r2SCAN+D4 run on BiInTe3 in R3m finished: hole mass (harmonic mean over directions) = 0.428 m_e
MACE-MPA-0 (machine-learned potential) run on NbV8 in I4/mmm finished: energy of formation = 0.02 eV per atom